First-principles data

elementary step SiH4(ads) + Br(ads) → SiH3(ads) + HBr(ads) on tetragonal MoSi2(112) with Si termination by optB88-vdW//rev-vdW-DF2 (remark: not checked against measurements) -> reaction energy (each species adsorbed separately) 0.76 eV
reaction cyclo[C(CH2CH3)CH2CH2CHCH]* → EtCpH* + H* on Si-terminated CoSi2(111), EtCpH: 1-ethylcyclopentadiene by rev-vdW-DF2 -> C-H distance in the transition state (breaking bond) 1.72 Å, magnitude of the transition state's imaginary frequency (rigid slab) 434 cm-1, net Bader charge on the adsorbate in the transition state -0.26 e, zero-point correction to the forward barrier -0.19 eV
cubic Ni-Al compound NiAl (Pm-3m, #221), randomly located nitrogen interstitial defects (N_i), 2.8 per 100 lattice sites by PBEsol -> density of states at the Fermi level 0.38 states/(eV atom)
MgO (Fm-3m), Ni on Mg's site next to a vacancy of Mg, in the lowest form on its migration path by HSE06 (remark: a rival form or path lies close; the supercell may bias an open shell's anisotropy; not checked against measurements) -> lowest principal value of the elastic dipole (positive if it expands the crystal) (charge -2, Fermi level at the valence band top) 3.9 eV, middle principal value of the elastic dipole (positive if it expands the crystal) (charge -2, Fermi level at the valence band top) 4.5 eV, highest principal value of the elastic dipole (positive if it expands the crystal) (charge -2, Fermi level at the valence band top) 4.5 eV
CoCp(CO)2 adsorbed on bare Cu(111), coverage 1.14 per nm², intact by r2SCAN+rVV10 (remark: this method missed its lab check) -> adsorption energy (negative if bound) -1.34 eV
isolated neutral S–Cu atom pair, lowest electronic state found, relative to the separate atoms by scalar-relativistic Hartree-Fock (remark: not checked against measurements) -> interaction energy (0.2 Å apart) 8814.2 eV, interaction energy (0.25 Å apart) 5507.0 eV, interaction energy (0.3 Å apart) 3590.8 eV, interaction energy (0.35 Å apart) 2406.5 eV, interaction energy (0.4 Å apart) 1669.7 eV, interaction energy (0.45 Å apart) 1201.6 eV
Pt(OH)3(H2O)⁻ (aq), square planar, singlet by ωB97M-V/SMD//B3LYP-D4 with no outer waters -> intrinsic atomic orbital charge on Pt 0.81 e, mean intrinsic atomic orbital charge per hydroxide ligand -0.66 e, intrinsic atomic orbital charge on the water ligand 0.17 e, intrinsic atomic orbital charge on the most positive H 0.442 e
H2S/TiC(100), clean surface, coverage 0.82 per nm², intact by r2SCAN+rVV10 (remark: this method missed its lab check; at best metastable, as a reacted form is lower in r2SCAN+rVV10) -> adsorption energy (negative if bound) -0.55 eV